Simulation summary

a free-standing (-111) film of 2 cation layers cut from monoclinic (P21/c) ZrO2, with 4 H2O taken up on each face per 44 Å² cell; r²SCAN on r²SCAN+rVV10 geometries (remark: not checked against measurements); energy with respect to the bulk monoclinic (P21/c) phase and isolated H₂O at 0 K: -286.3 meV per cation
freestanding (101)-oriented tetragonal Hf₀.₅Zr₀.₅O₂ (P42/nmc) thin film with a thickness of 5 cation layers, orientation given in the axes of a 3.6 × 3.6 × 5.2 Å cell, Hf planes alternating with Zr planes, 6 H₂O per surface, in-plane cell area 45 Å²; r²SCAN+rVV10 (remark: not checked against measurements); energy with respect to the bulk monoclinic (P21/c) phase and isolated H₂O at 0 K: -148.8 meV per cation; bulk energy difference ΔE, parent phase minus monoclinic (P21/c) phase: 94.9 meV per cation